Relaxed structures from a DFT study of these cases:
- an As dangling bond (backed by one As, one Ga and one In) with added NH2 near the interface of Al2O3 on As-terminated In0.5Ga0.5As(001)
- an As dangling bond (backed by one As, one Ga and one In) near the interface of Al2O3 on As-terminated In0.5Ga0.5As(001)

They can include metastable forms and reference structures, such as a clean host or a free molecule. Learned potentials proposed many of the starting structures, and made any amorphous part.

A periodic cell (Al58As56Ga24H5In24NO81), relaxed in HSE06:
249
Lattice="11.849 0 0 0 11.7451 0 -0.5169 -0.4714 31.2563" pbc="T T T"
As 7.934 2.188 0.205
As 4.169 4.769 0.199
As 8.265 7.875 0.173
As 1.072 0.882 0.266
H 5.277 5.803 0.332
As 10.755 4.953 0.377
As 0.739 6.646 0.482
As 9.81 9.851 0.451
As 3.526 9.403 0.644
In 5.897 8.826 1.482
Ga 8.613 0.17 1.642
In 0.034 2.882 1.566
Ga 2.763 11.548 1.607
In 5.754 3.038 1.676
Ga 9.084 6.042 1.81
Ga 2.694 5.834 1.887
In 11.712 8.7 1.959
As 4.203 1.374 3.022
As 10.172 1.484 3.075
As 7.45 4.509 3.072
As 4.293 7.288 3.146
As 7.415 10.252 3.098
As 1.507 4.217 3.286
As 1.481 10.215 3.296
As 10.187 7.329 3.527
Ga 8.76 2.922 4.547
In 5.797 -0.024 4.588
In 11.664 -0.043 4.645
Ga 2.923 2.795 4.67
In 5.789 5.8 4.67
Ga 2.902 8.716 4.658
In -0.044 5.71 4.783
Ga 8.726 8.829 4.759
As 1.483 1.371 6.116
As 7.404 1.438 6.058
As 4.249 4.28 6.146
As 10.096 4.298 6.148
As 4.238 10.231 6.106
As 1.532 7.266 6.154
As 7.347 7.306 6.151
As 10.119 10.261 6.184
Ga 2.842 -0.093 7.596
Ga 8.738 -0.019 7.594
In -0.116 2.838 7.598
In 5.829 2.832 7.629
Ga 2.86 5.765 7.593
Ga 8.737 5.821 7.592
In -0.115 8.725 7.604
In 5.779 8.766 7.644
As 4.21 1.365 9.087
As 10.125 1.39 9.069
As 1.464 4.331 9.059
As 7.384 4.351 9.084
As 4.196 7.236 9.064
As 10.11 7.268 9.072
As 1.477 10.192 9.08
As 7.393 10.246 9.077
In -0.138 -0.089 10.543
Ga 2.829 2.856 10.522
Ga 8.768 2.872 10.519
In -0.175 5.757 10.539
Ga 2.819 8.672 10.535
In 5.805 -0.081 10.598
In 5.753 5.782 10.573
Ga 8.746 8.762 10.55
As 1.428 1.433 11.985
As 7.406 1.454 12.019
As 10.123 4.261 12.043
As 1.406 7.22 11.998
As 7.35 7.276 11.999
As 4.232 10.099 11.984
As 10.132 10.21 12.041
As 4.173 4.287 12.053
Ga 2.832 -0.115 13.297
Ga 8.689 5.751 13.406
Ga 8.798 0.018 13.481
Ga 2.709 5.713 13.48
In -0.151 8.689 13.512
In -0.136 2.829 13.598
In 5.823 2.875 13.56
In 5.789 8.678 13.591
As 4.167 1.283 14.798
As 1.466 10.287 14.812
As 4.048 7.156 14.93
As 10.007 7.174 14.877
As 7.441 10.303 14.89
As 10.159 1.378 15.142
As 1.411 4.287 15.137
As 7.339 4.453 15.056
Ga 8.814 8.814 16.316
Ga 2.877 8.89 16.276
In 5.655 -0.17 16.369
Ga 2.797 2.558 16.415
Ga 8.72 2.962 16.474
In 11.545 5.808 16.494
In -0.056 -0.2 16.599
In 5.53 5.743 16.579
As 0.773 8.006 17.484
As 6.603 7.992 17.512
H 8.449 0.352 17.736
As 2.143 0.602 17.794
As 7.337 1.385 17.762
As 4.575 3.536 17.764
As 10.679 9.502 17.913
As 4.712 9.626 17.86
As 9.997 4.505 18.235
H 1.108 7.727 18.935
Al 2.993 3.918 19.455
O 9.562 -0.291 19.757
O 1.389 4.623 19.754
O 6.858 5.878 19.825
Al -0.181 3.697 19.861
Al 6.894 7.815 19.916
O -0.031 1.906 19.977
Al 8.615 5.688 19.971
Al 1.548 1.005 20.108
Al 7.439 1.714 20.201
O 6.91 9.578 20.219
O 4.469 0.318 20.329
O 8.756 7.458 20.404
Al 10.375 0.992 20.516
O 9.115 2.286 20.523
Al 8.29 10.64 20.548
O 3.797 5.132 20.577
Al 5.579 10.781 20.609
O 2.723 2.465 20.683
O 6.064 2.757 20.716
Al 4.473 1.921 20.794
O 7.075 0.136 20.934
Al 5.454 5.714 20.879
Al 2.102 5.806 21.054
O 5.423 7.478 21.088
O 1.105 -0.173 21.306
O 2.6 7.487 21.419
O 11.11 3.846 21.565
O 8.719 4.919 21.589
O 0.363 6.357 21.597
Al 9.8 8.217 21.681
O -0.358 8.853 21.892
O 9.088 9.838 21.907
Al 9.319 3.283 22.005
Al 4.112 8.281 22.014
O 4.691 10.001 22.011
O 10.477 0.661 22.287
O 6.227 5.089 22.402
Al 1.044 7.81 22.412
Al 0.592 10.372 22.421
O 4.392 2.619 22.516
Al 6.16 3.288 22.469
O 1.943 4.707 22.494
O 7.771 2.505 22.64
Al 0.149 4.95 22.615
Al 2.672 3.143 22.734
Al 7.912 5.843 22.915
O 9.223 7.135 22.997
O 1.869 9.35 23.065
O 1.199 2.359 23.312
Al 9.693 10.784 23.272
Al 11.38 1.746 23.365
O 10.086 2.93 23.644
Al 4.756 10.941 23.578
O 4.07 7.689 23.717
O 5.867 0.713 23.766
O 11.362 10.704 23.891
O 8.431 -0.021 24.034
Al 7.451 1.449 24.03
O 3.509 0.482 24.104
O 1.218 7.21 24.096
O 6.108 3.124 24.32
O 11.405 5.111 24.299
O 7.052 6.957 24.271
Al 4.604 1.91 24.427
O 8.316 4.796 24.362
O 6.08 9.958 24.366
O 8.976 9.39 24.547
O 3.186 3.269 24.596
Al 8.755 7.666 24.642
Al 2.538 8.515 24.571
Al 5.347 7.146 24.788
O 3.713 9.937 24.846
Al 9.942 4.2 24.879
Al 7.646 10.418 24.978
O -0.078 1.358 25.055
Al 6.665 4.636 25.076
Al 1.476 2.367 25.195
O 5.078 5.438 25.247
Al 0.825 5.951 25.321
Al -0.209 -0.327 25.514
Al 2.968 -0.319 25.655
O 7.873 1.628 25.823
Al 3.58 4.574 25.789
O 2.495 5.889 25.939
O 9.529 6.936 25.976
Al 5.247 9.823 25.989
O 1.322 10.734 25.975
O 4.899 1.974 26.249
O 0.969 3.728 26.183
O 2.424 1.295 26.251
O 5.278 8.06 26.305
O 2.186 8.419 26.324
O 9.846 3.377 26.43
O 10.291 -0.031 26.616
O 6.999 10.258 26.599
Al 9.492 1.571 26.673
Al 6.523 2.341 26.719
O 6.808 4.101 26.726
O 0.299 6.621 26.886
O 4.35 11.106 26.863
Al 10.625 7.492 27.187
O 11.14 9.184 27.259
O 3.464 3.837 27.439
Al 1.1 9.546 27.36
Al 3.454 2.025 27.505
Al 2.127 6.968 27.455
Al 1.077 3.659 27.938
Al 5.177 7.598 28.037
Al 9.659 3.712 28.25
O 3.804 6.513 28.25
Al 6.74 4.841 28.325
Al 7.571 10.06 28.267
Al 10.533 10.592 28.288
O 6.817 2.034 28.393
O 9.302 1.972 28.412
O 6.569 6.575 28.411
O 8.318 8.521 28.378
O 0.423 11.059 28.43
O 1.785 2.112 28.558
O 11.32 4.105 28.631
Al 4.681 11.236 28.624
O 8.451 4.929 28.725
O 1.661 5.252 28.714
O 1.749 8.415 28.667
O 8.885 11.193 28.668
O 10.333 6.777 28.81
O 4.669 9.133 28.755
O 4.374 1.351 28.895
Al 3.58 4.879 28.955
Al 8.414 6.891 29.019
O 6.428 11.198 29.043
Al 7.92 0.854 29.188
O 5.39 4.109 29.185
O 2.937 11.018 29.167
Al 1.517 0.444 29.305
Al -0.12 5.706 29.348
Al 3.043 9.257 29.564
Al 5.602 2.369 29.661
H 10.881 8.672 29.988
N 10.503 9.608 30.14
H 11.248 10.134 30.625

A periodic cell (Al58As56Ga24H5In24NO81, charge -1, net moment 1 μB), relaxed in HSE06:
249
Lattice="11.849 0 0 0 11.7451 0 -0.5169 -0.4714 31.2563" pbc="T T T"
As 7.946 2.192 0.217
As 4.149 4.726 0.202
As 7.897 7.38 0.195
As 9.761 9.899 0.195
As 1.222 1.001 0.277
As 10.714 4.893 0.39
H 5.282 5.736 0.36
As 0.676 6.615 0.522
As 3.516 9.348 0.637
In 5.875 8.694 1.478
Ga 8.813 0.067 1.58
In 0.025 2.875 1.603
Ga 2.742 11.465 1.628
In 5.725 2.921 1.651
Ga 8.936 5.843 1.816
In 11.491 8.74 1.847
Ga 2.66 5.805 1.876
As 4.167 1.305 3.042
As 7.421 10.211 3.027
As 10.173 1.472 3.114
As 7.373 4.362 3.138
As 4.249 7.242 3.164
As 1.384 10.12 3.244
As 1.495 4.203 3.314
As 10.086 7.259 3.442
In 5.804 11.64 4.542
Ga 8.727 2.847 4.591
Ga 2.836 8.675 4.634
In 11.651 11.648 4.634
Ga 2.897 2.746 4.673
In 5.746 5.747 4.678
In 11.74 5.715 4.737
Ga 8.674 8.782 4.697
As 1.455 1.323 6.12
As 7.371 1.354 6.074
As 10.069 4.278 6.145
As 1.484 7.225 6.149
As 7.317 7.266 6.139
As 4.201 10.19 6.078
As 4.212 4.232 6.163
As 10.081 10.201 6.157
Ga 8.717 -0.087 7.588
In 5.807 2.781 7.622
In 11.703 2.806 7.579
Ga 2.816 5.724 7.585
Ga 8.707 5.79 7.582
In 5.739 8.724 7.614
In 11.695 8.693 7.59
Ga 2.824 11.61 7.584
As 4.186 1.324 9.089
As 10.099 1.349 9.057
As 1.431 4.288 9.061
As 7.36 4.311 9.078
As 4.161 7.199 9.055
As 10.081 7.235 9.074
As 1.45 10.153 9.072
As 7.358 10.192 9.073
In -0.158 -0.118 10.529
Ga 2.806 2.82 10.517
Ga 8.748 2.835 10.505
In 11.648 5.724 10.531
Ga 2.792 8.638 10.525
Ga 8.717 8.724 10.546
In 5.786 -0.119 10.589
In 5.727 5.748 10.556
As 1.406 1.4 11.985
As 7.386 1.422 12.014
As 10.1 4.226 12.039
As 4.151 4.257 12.049
As 1.383 7.186 11.996
As 7.322 7.238 11.998
As 4.207 10.068 11.981
As 10.108 10.183 12.032
Ga 2.815 -0.141 13.295
Ga 8.669 5.719 13.398
Ga 8.782 -0.008 13.474
Ga 2.691 5.684 13.475
In -0.171 8.665 13.499
In -0.153 2.803 13.592
In 5.808 2.85 13.551
In 5.768 8.652 13.583
As 4.153 1.26 14.797
As 1.444 10.261 14.808
As 4.029 7.131 14.928
As 9.987 7.15 14.866
As 7.422 10.281 14.884
As 10.142 1.356 15.143
As 1.394 4.261 15.137
As 7.324 4.427 15.055
Ga 8.796 8.79 16.305
Ga 2.864 8.872 16.268
In 5.644 -0.189 16.368
Ga 2.786 2.535 16.417
Ga 8.708 2.943 16.475
In 11.53 5.793 16.483
In -0.07 -0.22 16.597
In 5.522 5.728 16.574
As 0.754 7.991 17.48
As 6.588 7.98 17.511
H 8.44 0.337 17.745
As 2.13 0.58 17.793
As 7.328 1.37 17.773
As 4.566 3.526 17.762
As 10.658 9.483 17.904
As 4.691 9.609 17.854
As 9.991 4.51 18.242
H 1.08 7.704 18.932
Al 3.002 3.94 19.456
O 9.59 -0.263 19.759
O 1.4 4.651 19.755
O 6.868 5.898 19.83
Al -0.172 3.729 19.867
Al 6.905 7.839 19.914
O -0.017 1.94 19.976
Al 8.624 5.708 19.982
Al 1.556 1.032 20.101
Al 7.457 1.733 20.212
O 6.93 9.608 20.204
O 4.51 0.341 20.323
O 8.766 7.479 20.41
Al 10.394 1.023 20.524
O 9.13 2.315 20.528
Al 8.32 10.661 20.545
O 3.81 5.158 20.571
Al 5.616 10.813 20.635
O 2.737 2.479 20.652
O 6.082 2.776 20.718
Al 4.486 1.947 20.786
Al 5.465 5.742 20.884
O 7.111 0.156 20.956
Al 2.115 5.832 21.053
O 5.436 7.508 21.087
O 1.112 -0.143 21.303
O 2.616 7.515 21.41
O 11.125 3.878 21.572
O 8.731 4.946 21.602
O 0.379 6.383 21.602
Al 9.818 8.236 21.685
O -0.339 8.88 21.881
O 9.107 9.858 21.907
Al 9.335 3.31 22.016
Al 4.124 8.312 22.014
O 4.721 10.028 22.021
O 10.493 0.7 22.291
O 6.238 5.114 22.402
Al 1.064 7.844 22.403
Al 0.606 10.401 22.419
O 4.397 2.653 22.504
Al 6.174 3.312 22.47
O 1.964 4.742 22.497
O 7.79 2.533 22.646
Al 0.166 4.978 22.628
Al 2.692 3.184 22.764
Al 7.923 5.872 22.929
O 9.249 7.158 23.004
O 1.896 9.384 23.049
O 1.214 2.401 23.314
Al 9.7 10.796 23.285
Al 11.398 1.78 23.369
Al 4.781 10.97 23.59
O 5.881 0.748 23.744
O 10.106 2.966 23.655
O 4.083 7.713 23.71
O 11.373 10.721 23.884
O 8.447 0.003 24.043
Al 7.466 1.472 24.033
O 3.529 0.508 24.106
O 1.224 7.262 24.09
O 6.117 3.147 24.313
O 11.419 5.149 24.311
O 7.068 7.003 24.254
Al 4.622 1.935 24.432
O 8.324 4.827 24.38
O 6.108 10.009 24.387
O 8.997 9.42 24.544
O 3.206 3.295 24.603
Al 8.774 7.696 24.649
Al 2.553 8.555 24.574
Al 5.362 7.166 24.779
O 3.739 9.962 24.843
Al 9.957 4.228 24.9
O -0.044 1.368 25.042
Al 7.676 10.446 25.011
Al 6.673 4.642 25.093
Al 1.491 2.38 25.211
O 5.092 5.461 25.24
Al 0.818 6.029 25.324
Al -0.184 -0.31 25.51
Al 2.992 -0.298 25.657
O 7.88 1.639 25.827
Al 3.586 4.609 25.796
O 2.484 5.909 25.933
O 1.35 10.733 25.931
O 9.546 6.987 25.991
Al 5.273 9.838 26.004
O 4.917 1.986 26.246
O 0.975 3.724 26.2
O 2.447 1.309 26.26
O 5.279 8.076 26.29
O 2.209 8.434 26.326
O 9.854 3.393 26.443
O 10.316 0.006 26.606
O 7.032 10.231 26.627
Al 9.496 1.591 26.689
Al 6.534 2.344 26.739
O 6.811 4.099 26.733
O 0.297 6.674 26.892
O 4.375 11.123 26.866
Al 10.616 7.533 27.24
O 11.158 9.226 27.288
O 3.488 3.867 27.434
Al 1.127 9.574 27.353
Al 3.476 2.057 27.512
Al 2.128 6.984 27.475
Al 1.091 3.686 27.949
Al 5.187 7.604 28.022
O 3.811 6.527 28.249
Al 9.675 3.718 28.281
Al 6.749 4.85 28.332
O 6.582 6.579 28.33
Al 7.602 10.048 28.308
Al 10.595 10.671 28.3
O 6.837 2.037 28.403
O 9.323 1.978 28.427
O 0.502 11.139 28.361
O 8.332 8.505 28.457
O 1.829 2.153 28.561
O 11.337 4.115 28.65
O 8.905 11.209 28.64
Al 4.711 11.257 28.631
O 8.459 4.926 28.724
O 1.667 5.289 28.709
O 1.767 8.45 28.667
O 4.694 9.141 28.744
O 10.331 6.774 28.842
O 4.404 1.372 28.89
Al 3.6 4.894 28.97
Al 8.404 6.87 29.086
O 6.453 11.204 29.052
Al 7.926 0.849 29.209
O 5.398 4.121 29.187
O 2.984 11.034 29.192
Al 1.582 0.481 29.301
Al -0.12 5.714 29.389
Al 3.075 9.268 29.573
Al 5.631 2.387 29.685
H 11.246 9.053 30.106
N 10.679 9.899 30.148
H 11.271 10.573 30.675

A periodic cell (Al58As56Ga24H5In24NO81, charge -2), relaxed in HSE06:
249
Lattice="11.849 0 0 0 11.7451 0 -0.5169 -0.4714 31.2563" pbc="T T T"
As 7.552 6.882 0.034
As 9.775 9.946 0.121
As 7.955 2.191 0.223
As 4.126 4.672 0.195
As 1.296 1.038 0.296
H 5.306 5.652 0.296
As 10.758 4.924 0.403
As 0.722 6.643 0.554
As 3.602 9.349 0.649
In 6.005 8.591 1.366
Ga 8.905 0.057 1.573
In 0.049 2.89 1.602
Ga 2.782 11.443 1.633
In 5.74 2.909 1.652
Ga 8.881 5.846 1.745
In 11.447 8.761 1.811
Ga 2.698 5.798 1.888
As 7.447 10.189 2.98
As 4.183 1.296 3.054
As 10.2 1.493 3.128
As 4.289 7.257 3.138
As 7.391 4.335 3.152
As 1.385 10.1 3.22
As 1.512 4.204 3.325
As 10.057 7.247 3.392
In 5.835 11.603 4.504
Ga 8.731 2.837 4.601
Ga 2.849 8.659 4.604
In 11.675 11.642 4.614
Ga 2.911 2.739 4.673
In 5.757 5.74 4.655
In 11.724 5.726 4.697
Ga 8.681 8.784 4.663
As 1.468 1.315 6.121
As 7.379 1.326 6.07
As 10.079 4.283 6.142
As 1.485 7.215 6.129
As 7.332 7.261 6.125
As 4.211 10.181 6.061
As 10.094 10.196 6.141
As 4.226 4.232 6.161
Ga 8.732 -0.1 7.577
In 5.82 2.771 7.603
In 11.712 2.806 7.562
Ga 2.819 5.72 7.567
Ga 8.717 5.793 7.57
In 5.748 8.715 7.591
In 11.707 8.689 7.568
Ga 2.841 11.602 7.57
As 10.109 1.348 9.049
As 4.166 7.197 9.043
As 4.196 1.322 9.083
As 1.44 4.283 9.055
As 7.369 4.306 9.068
As 10.091 7.238 9.068
As 1.459 10.148 9.064
As 7.366 10.182 9.065
In -0.148 -0.12 10.516
Ga 2.814 2.817 10.507
Ga 8.756 2.833 10.494
In 5.733 5.744 10.539
In 11.655 5.721 10.517
Ga 2.8 8.636 10.513
Ga 8.725 8.721 10.536
In 5.797 -0.123 10.575
As 1.412 1.398 11.981
As 7.393 1.421 12.008
As 10.106 4.226 12.032
As 4.158 4.257 12.044
As 1.39 7.182 11.989
As 7.327 7.234 11.991
As 4.214 10.07 11.973
As 10.114 10.185 12.026
Ga 2.822 -0.141 13.289
Ga 8.674 5.717 13.39
Ga 8.788 -0.007 13.467
In 5.814 2.849 13.542
Ga 2.695 5.682 13.469
In -0.166 8.662 13.486
In -0.149 2.804 13.585
In 5.774 8.653 13.571
As 4.16 1.262 14.793
As 1.446 10.26 14.797
As 4.032 7.135 14.919
As 9.991 7.15 14.86
As 7.426 10.283 14.88
As 10.142 1.361 15.141
As 1.396 4.26 15.135
As 7.329 4.428 15.052
Ga 8.798 8.79 16.298
Ga 2.868 8.876 16.258
In 5.65 -0.187 16.366
Ga 2.791 2.535 16.415
Ga 8.707 2.945 16.479
In 11.53 5.794 16.481
In -0.068 -0.219 16.584
In 5.523 5.734 16.564
As 0.757 7.993 17.476
As 6.59 7.984 17.51
H 8.44 0.346 17.76
As 2.126 0.577 17.784
As 7.325 1.377 17.785
As 4.565 3.543 17.755
As 4.69 9.612 17.847
As 10.66 9.485 17.894
As 9.986 4.522 18.25
H 1.081 7.708 18.928
Al 3.001 3.947 19.452
O 9.598 -0.254 19.766
O 1.398 4.66 19.755
O 6.865 5.909 19.833
Al -0.175 3.743 19.873
Al 6.901 7.85 19.916
O -0.021 1.955 19.971
Al 8.619 5.717 19.995
Al 1.55 1.042 20.089
Al 7.452 1.745 20.228
O 6.932 9.62 20.205
O 4.52 0.347 20.331
O 8.762 7.49 20.415
Al 10.394 1.037 20.533
O 9.125 2.327 20.537
Al 8.326 10.67 20.55
O 2.739 2.475 20.607
O 3.806 5.169 20.566
O 6.072 2.78 20.731
Al 5.626 10.825 20.656
Al 4.474 1.952 20.798
Al 5.459 5.753 20.885
O 7.12 0.164 20.97
Al 2.112 5.841 21.051
O 5.429 7.521 21.083
O 1.101 -0.132 21.292
O 2.612 7.526 21.401
O 11.122 3.891 21.578
O 8.723 4.957 21.616
O 0.376 6.392 21.601
Al 9.813 8.242 21.695
O -0.344 8.889 21.872
O 9.103 9.865 21.914
Al 9.33 3.321 22.029
Al 4.117 8.324 22.017
O 4.726 10.036 22.031
O 10.492 0.721 22.298
O 6.226 5.125 22.401
Al 1.062 7.86 22.394
Al 0.597 10.413 22.415
O 4.376 2.675 22.504
Al 6.162 3.324 22.483
O 1.963 4.761 22.502
Al 0.162 4.992 22.637
O 7.783 2.546 22.656
Al 2.691 3.218 22.819
Al 7.908 5.881 22.949
O 9.243 7.165 23.013
O 1.896 9.4 23.035
O 1.208 2.425 23.325
Al 9.686 10.792 23.303
Al 11.393 1.798 23.377
Al 4.776 10.984 23.6
O 5.869 0.77 23.73
O 10.103 2.986 23.665
O 4.072 7.715 23.705
O 11.364 10.717 23.88
Al 7.455 1.482 24.044
O 8.438 0.013 24.053
O 3.525 0.519 24.116
O 1.21 7.292 24.082
O 7.058 7.026 24.248
O 6.105 3.159 24.321
O 11.41 5.169 24.316
O 8.308 4.838 24.401
O 6.106 10.044 24.403
Al 4.618 1.944 24.453
O 8.989 9.43 24.549
O 3.203 3.304 24.622
Al 2.543 8.571 24.58
Al 8.769 7.704 24.662
Al 5.35 7.164 24.777
O 3.733 9.968 24.839
Al 9.951 4.245 24.919
O -0.04 1.354 25.034
Al 7.675 10.457 25.038
Al 6.666 4.635 25.139
Al 1.477 2.373 25.232
O 5.083 5.462 25.25
Al 0.789 6.082 25.325
Al -0.191 -0.316 25.512
Al 2.988 -0.298 25.666
O 7.856 1.638 25.839
Al 3.568 4.623 25.815
O 2.449 5.908 25.928
O 1.346 10.722 25.917
O 9.553 6.994 25.992
Al 5.269 9.836 26.014
O 0.945 3.702 26.213
O 2.443 1.304 26.269
O 4.911 1.993 26.259
O 5.245 8.079 26.274
O 2.202 8.43 26.331
O 9.84 3.387 26.446
O 10.304 0.011 26.596
O 7.034 10.197 26.645
Al 9.476 1.59 26.701
Al 6.523 2.346 26.776
O 6.803 4.095 26.773
O 0.273 6.702 26.893
O 4.376 11.126 26.866
Al 10.58 7.542 27.286
O 11.149 9.236 27.306
O 3.447 3.866 27.436
Al 1.121 9.573 27.358
Al 3.467 2.056 27.529
Al 2.095 6.975 27.496
Al 1.084 3.687 27.958
Al 5.163 7.591 28.005
O 3.787 6.515 28.244
Al 9.665 3.711 28.291
O 6.573 6.597 28.252
Al 7.615 10.011 28.33
Al 10.603 10.691 28.306
O 0.511 11.163 28.337
O 6.824 2.002 28.425
O 9.312 1.969 28.434
Al 6.741 4.878 28.387
O 8.382 8.478 28.458
O 1.826 2.151 28.567
Al 4.71 11.24 28.638
O 8.901 11.199 28.632
O 11.33 4.096 28.659
O 8.465 4.922 28.726
O 1.642 5.297 28.715
O 1.756 8.455 28.675
O 4.68 9.133 28.725
O 4.399 1.354 28.897
O 10.343 6.764 28.885
Al 3.59 4.882 28.982
O 6.453 11.168 29.064
Al 7.91 0.821 29.23
O 5.36 4.092 29.152
Al 8.411 6.872 29.189
O 2.979 11.022 29.189
Al 1.591 0.482 29.304
Al -0.145 5.679 29.449
Al 3.072 9.259 29.584
Al 5.617 2.382 29.704
H 11.321 9.162 30.132
N 10.73 9.992 30.161
H 11.305 10.686 30.682
